Calculated properties

compound, case, theory, remark, result
amorphous Si3N4 with 4.3 NH2 and 4.3 NH per nm², "reaction [C11H19O2]* + HfCp(NMe2)3 → NMe2* + [C11H19O2]Hf(C5H5)(NMe2)2 (HfCp(NMe2)3 = (cyclopentadienyl)tris(dimethylamido)hafnium) at a full inhibitor layer of 2,2,6,6-tetramethyl-3,5-heptanedione (enol) (bound by Hthd + NH2* → C11H19O2* + NH3; 1.7 per nm²), less one molecule per cell,, 1.16 nm² cell, gas at 10 Pa", transition-state theory on r²SCAN+rVV10, "not checked against measurements; from a constrained structure, not a true saddle; its edge-sharing tetrahedra may be unusually reactive; one patch of a glass that a learned potential made; the final products' energy is unknown; the reference layer relaxed to a lower form; the slab has a lower form; with estimated vibrations", "log10 of the net rate per site in s⁻¹, ignoring competing reactions (150 °C) -58.7; log10 of the net rate per site in s⁻¹, ignoring competing reactions (250 °C) -48.4; log10 of the net rate per site in s⁻¹, ignoring competing reactions (350 °C) -41.4"
"Si(100)-2×1:H, with a single H on every dimer atom", "reaction Si-H* + Ru(tmm)(CO)3 → Si-Ru(CO)3(tmm·H)* (Ru(tmm)(CO)3 = tricarbonyl(trimethylenemethane)ruthenium) at a full inhibitor layer of butylphosphonic acid (bound by BuPO3H2 + H* → PC4H10O3* + H2; 5.1 per nm²), less one molecule per cell,, 1.18 nm² surface unit cell, gas-phase pressure of 10 Pa", transition-state theory on rev-vdW-DF2//r²SCAN+rVV10, "not checked against measurements; a surface atom is drawn up, over an unknown barrier; from a constrained structure, not a true saddle; other bonds change too; the final products' energy is unknown; with estimated vibrations", "log10 of the net rate per site in s⁻¹, ignoring competing reactions (150 °C) -60.9; log10 of the net rate per site in s⁻¹, ignoring competing reactions (250 °C) -49.1; log10 of the net rate per site in s⁻¹, ignoring competing reactions (350 °C) -41.1"
a-HfO₂ with a surface OH coverage of 6.7 per nm², "reaction [I]* + HfCl4 → Cl* + [I]HfCl3 at a full inhibitor layer of iodoethane (bound by EtI → C2H5* + I*; 1.7 per nm²), 1.19 nm² surface unit cell, gas-phase pressure of 10 Pa", transition-state theory on ωB97M-V//r²SCAN+rVV10, "not checked against measurements; no saddle was found; one patch of a glass that a learned potential made; the adsorbed product is only the whole precursor, with a bridging ligand; the products lie above the transition state; with estimated vibrations", "log10 of the net rate per site in s⁻¹, ignoring competing reactions (150 °C) -20.1; log10 of the net rate per site in s⁻¹, ignoring competing reactions (250 °C) -12.7; log10 of the net rate per site in s⁻¹, ignoring competing reactions (350 °C) -7.6"
amorphous SiO2 with 4.1 F per nm², "reaction F* + HfCl4 → Cl* + HfFCl3, 1.45 nm² cell, gas at 10 Pa", transition-state theory on rev-vdW-DF2//r²SCAN+rVV10, this method missed its lab check on sticking probabilities; an unconfirmed saddle; one patch of a glass that a learned potential made; the slab has a lower form; with estimated vibrations, "log10 of the net rate per site in s⁻¹, ignoring competing reactions (150 °C) -7.4; log10 of the net rate per site in s⁻¹, ignoring competing reactions (250 °C) -6.1; log10 of the net rate per site in s⁻¹, ignoring competing reactions (350 °C) -5.1; log10 of the net rate per site in s⁻¹, ignoring competing reactions (450 °C) -4.4"
bare TiN(100), "reaction [C2H6N]* + Ru(chd)(CO)3 → [C2H6N]Ru(chd)(CO)2* + CO (Ru(chd)(CO)3 = tricarbonyl(1,3-cyclohexadiene)ruthenium) at a full inhibitor layer of bis(dimethylamino)dimethylsilane (bound by SiMe2(NMe2)2 → SiC4H12N* + C2H6N*; 1.1 per nm²), 1.78 nm² cell, gas at 10 Pa", transition-state theory on rev-vdW-DF2//r²SCAN+rVV10, "not checked against measurements; a spectator ligand has slipped on or left its metal; from a constrained structure, not a true saddle; its electronic state is in doubt; the true top may be higher; with estimated vibrations", "log10 of the net rate per site in s⁻¹, ignoring competing reactions (150 °C) -22.6; log10 of the net rate per site in s⁻¹, ignoring competing reactions (250 °C) -18.8; log10 of the net rate per site in s⁻¹, ignoring competing reactions (350 °C) -16.2"
a-TiO₂ with a surface OH coverage of 4.1 per nm², "reaction O-[C3H9Si]* + Ru(EtCp)2 → O-Ru(EtCp)* + [C3H9Si]EtCp (Ru(EtCp)2 = bis(ethylcyclopentadienyl)ruthenium) at a full inhibitor layer of (dimethylamino)trimethylsilane (bound by SiMe3(NMe2) + H* → SiC3H9* + C2H7N; 3.4 per nm²), 1.46 nm² surface unit cell, gas-phase pressure of 10 Pa", transition-state theory on optB88-vdW//r²SCAN+rVV10, not checked against measurements; a higher saddle may lie on the way; one patch of a glass that a learned potential made; with estimated vibrations, "log10 of the net rate per site in s⁻¹, ignoring competing reactions (150 °C) -38.2; log10 of the net rate per site in s⁻¹, ignoring competing reactions (250 °C) -31.2; log10 of the net rate per site in s⁻¹, ignoring competing reactions (350 °C) -26.5"
clean W(110), "reaction [C2H3O2]* + Hf(NMe2)4 → NMe2* + [C2H3O2]Hf(NMe2)3* (Hf(NMe2)4 = tetrakis(dimethylamido)hafnium) at a full inhibitor layer of acetic acid (bound by AcOH → C2H3O2* + ½ H2; 7.4 per nm²), less one molecule per cell,, 1.48 nm² surface unit cell, gas-phase pressure of 10 Pa", transition-state theory on optB88-vdW//r²SCAN+rVV10, "not checked against measurements; from a constrained structure, not a true saddle; the final products' energy is unknown; with estimated vibrations", "log10 of the net rate per site in s⁻¹, ignoring competing reactions (150 °C) -62.1; log10 of the net rate per site in s⁻¹, ignoring competing reactions (250 °C) -51.5; log10 of the net rate per site in s⁻¹, ignoring competing reactions (350 °C) -44.3"
clean Cu(111), "reaction HfCl4 → HfCl3* + Cl* at a full inhibitor layer of ethanol (bound by EtOH → C2H5O* + ½ H2; 4.7 per nm²), 1.48 nm² surface unit cell, gas-phase pressure of 10 Pa", transition-state theory on rev-vdW-DF2//r²SCAN+rVV10, "not checked against measurements; from a constrained structure, not a true saddle; includes a rearrangement of the surface; the inhibitors move aside, over an unknown barrier; the top may be a constrained point on the way into the layer; with estimated vibrations", "log10 of the net rate per site in s⁻¹, ignoring competing reactions (150 °C) -2.3; log10 of the net rate per site in s⁻¹, ignoring competing reactions (250 °C) -1.6; log10 of the net rate per site in s⁻¹, ignoring competing reactions (350 °C) -1.1"
a-Ta₂O₅ with a surface OH coverage of 4.7 per nm², "reaction Hf(NO3)4 → Hf(NO3)3* + NO3* (with one of the surface's OH pulled off it and onto the Hf), 1.27 nm² surface unit cell, gas-phase pressure of 10 Pa", transition-state theory on optB88-vdW//r²SCAN+rVV10, "r2SCAN+rVV10 missed its lab check on sticking probabilities; one patch of a glass that a learned potential made; the product can fall back, so it assumes a further step that takes 1 s; the slab has a lower form; with estimated vibrations", "log10 of the net rate per site in s⁻¹, ignoring competing reactions (150 °C) -5.8; log10 of the net rate per site in s⁻¹, ignoring competing reactions (250 °C) -4.6; log10 of the net rate per site in s⁻¹, ignoring competing reactions (350 °C) -3.8; log10 of the net rate per site in s⁻¹, ignoring competing reactions (450 °C) -3.7"
bare Co(0001), "reaction HfCp(OMe)3 → C8H13HfO3* + H* (by C-H scission; HfCp(OMe)3 = (cyclopentadienyl)trimethoxohafnium), 0.84 nm² cell, gas at 10 Pa", transition-state theory on r²SCAN+rVV10, this method missed its lab check on sticking probabilities; assumes that the H is carried off; crowded by its periodic images, "log10 of the net rate per site in s⁻¹, ignoring competing reactions (150 °C) 4.1; log10 of the net rate per site in s⁻¹, ignoring competing reactions (250 °C) 4.1; log10 of the net rate per site in s⁻¹, ignoring competing reactions (350 °C) 4.1; log10 of the net rate per site in s⁻¹, ignoring competing reactions (450 °C) 4.0"
a-Al₂O₃ with a surface OH coverage of 7.2 per nm², "reaction O-H* + Ru(chd)(CO)3 → O-Ru(CO)3(chd·H)* (Ru(chd)(CO)3 = tricarbonyl(1,3-cyclohexadiene)ruthenium), 1.11 nm² surface unit cell, gas-phase pressure of 10 Pa", transition-state theory on ωB97M-V//r²SCAN+rVV10, "r2SCAN+rVV10 missed its lab check on sticking probabilities; a lower path may exist; one patch of a glass that a learned potential made; the product can fall back, so it assumes a further step that takes 1 s; the slab has a lower form; with estimated vibrations", "log10 of the net rate per site in s⁻¹, ignoring competing reactions (150 °C) -14.9; log10 of the net rate per site in s⁻¹, ignoring competing reactions (250 °C) -14.8; log10 of the net rate per site in s⁻¹, ignoring competing reactions (350 °C) -14.6; log10 of the net rate per site in s⁻¹, ignoring competing reactions (450 °C) -14.5"
bare C54-TiSi2(001), "reaction RuCpEt(CO)2 → C9H9O2Ru* + H* (by C-H scission; RuCpEt(CO)2 = dicarbonyl(cyclopentadienyl)(ethyl)ruthenium), 1.57 nm² cell, gas at 10 Pa", transition-state theory on optB88-vdW//r²SCAN+rVV10, r2SCAN+rVV10 missed its lab check on sticking probabilities; assumes that the H is carried off; includes a rearrangement of the surface; the adsorbed molecule has a nearly broken bond; the product is barely a minimum; the slab has a lower form; with estimated vibrations, "log10 of the net rate per site in s⁻¹, ignoring competing reactions (150 °C) 3.9; log10 of the net rate per site in s⁻¹, ignoring competing reactions (250 °C) 4.2; log10 of the net rate per site in s⁻¹, ignoring competing reactions (350 °C) 4.1; log10 of the net rate per site in s⁻¹, ignoring competing reactions (450 °C) 4.1"
bare Ru(0001), "reaction Hf(MeCp)2Me(OMe) → C14H19HfO* + H* (by C-H scission; Hf(MeCp)2Me(OMe) = methoxo(methyl)bis(methylcyclopentadienyl)hafnium) at a full inhibitor layer of butanethiol (bound by BuSH → C4H9S* + ½ H2; 5.7 per nm²), 1.57 nm² cell, gas at 10 Pa", transition-state theory on rev-vdW-DF2//r²SCAN+rVV10, "not checked against measurements; a surface atom is drawn up, over an unknown barrier; from a constrained structure, not a true saddle; the final products' energy is unknown; the inhibitors move aside, over an unknown barrier; with estimated vibrations", "log10 of the net rate per site in s⁻¹, ignoring competing reactions (150 °C) -78.8; log10 of the net rate per site in s⁻¹, ignoring competing reactions (250 °C) -64.6; log10 of the net rate per site in s⁻¹, ignoring competing reactions (350 °C) -54.9"
Cu2O(100) with 5.6 bridging OH per nm² (a model of copper's native oxide), "reaction O-H* + MoCp2H2 → O-MoH(C5H5)2* + H2 (MoCp2H2 = bis(cyclopentadienyl)dihydridomolybdenum), 1.43 nm² cell, gas at 10 Pa", transition-state theory on r²SCAN+rVV10, this method missed its lab check on sticking probabilities; a higher saddle may lie on the way; an unconfirmed saddle; with estimated vibrations, "log10 of the net rate per site in s⁻¹, ignoring competing reactions (150 °C) -14.7; log10 of the net rate per site in s⁻¹, ignoring competing reactions (250 °C) -12.1; log10 of the net rate per site in s⁻¹, ignoring competing reactions (350 °C) -10.3; log10 of the net rate per site in s⁻¹, ignoring competing reactions (450 °C) -8.9"
hydroxylated m-ZrO₂(-111) surface (4.5 bridging OH/nm²), "reaction O-H* + Hf(NMe2)4 → O-Hf(NMe2)3* + HNMe2 (Hf(NMe2)4 = tetrakis(dimethylamido)hafnium) at a full inhibitor layer of bis(dimethylamino)dimethylsilane (bound by SiMe2(NMe2)2 + H* → SiC4H12N* + C2H7N; 2.3 per nm²), less one molecule per cell,, 1.33 nm² surface unit cell, gas-phase pressure of 10 Pa", transition-state theory on HSE06-D3(BJ)//r²SCAN+rVV10, not checked against measurements; with estimated vibrations, "log10 of the net rate per site in s⁻¹, ignoring competing reactions (150 °C) 4.1; log10 of the net rate per site in s⁻¹, ignoring competing reactions (250 °C) 4.1; log10 of the net rate per site in s⁻¹, ignoring competing reactions (350 °C) 3.9"
amorphous MoO3 with 4.1 OH per nm² (a model of molybdenum's native oxide), "reaction Ru(tmm)(CO)3 → Ru(tmm)(CO)2* + CO (Ru(tmm)(CO)3 = tricarbonyl(trimethylenemethane)ruthenium) at a full inhibitor layer of acetic acid (bound by AcOH + OH* → C2H3O2* + H2O; 4.1 per nm²), less one molecule per cell,, 1.46 nm² cell, gas at 10 Pa", transition-state theory on HSE06-D3(BJ)//r²SCAN+rVV10, "not checked against measurements; a structure isn't fully relaxed; from a constrained structure, not a true saddle; one patch of a glass that a learned potential made; the reference layer relaxed to a lower form; the separated products may be too high; with estimated vibrations", "log10 of the net rate per site in s⁻¹, ignoring competing reactions (150 °C) -15.3; log10 of the net rate per site in s⁻¹, ignoring competing reactions (250 °C) -12.5; log10 of the net rate per site in s⁻¹, ignoring competing reactions (350 °C) -10.5"
AlN(0001) with three NH₂ and one NH₃ per four surface Al atoms, "reaction Ru(acac)2(CO)2 → Ru(acac)2(CO)* + CO (Ru(acac)2(CO)2 = bis(acetylacetonato)dicarbonylruthenium), 1.00 nm² surface unit cell, gas-phase pressure of 10 Pa", transition-state theory on r²SCAN+rVV10, this method missed its lab check on sticking probabilities; crowded by its periodic images; the polar slab has an unscreened field; with estimated vibrations, "log10 of the net rate per site in s⁻¹, ignoring competing reactions (150 °C) -21.9; log10 of the net rate per site in s⁻¹, ignoring competing reactions (250 °C) -18.5; log10 of the net rate per site in s⁻¹, ignoring competing reactions (350 °C) -16.2; log10 of the net rate per site in s⁻¹, ignoring competing reactions (450 °C) -14.5"
"Ge(100)-(2×1), with one H on each dimer atom", "reaction Ge2H6 → GeH2(GeH3)* + H*, 1.28 nm² cell, gas at 10 Pa", transition-state theory on optB88-vdW//r²SCAN+rVV10, r2SCAN+rVV10 missed its lab check on sticking probabilities; with estimated vibrations, "log10 of the net rate per site in s⁻¹, ignoring competing reactions (150 °C) -13.2; log10 of the net rate per site in s⁻¹, ignoring competing reactions (250 °C) -10.4; log10 of the net rate per site in s⁻¹, ignoring competing reactions (350 °C) -8.6; log10 of the net rate per site in s⁻¹, ignoring competing reactions (450 °C) -8.3"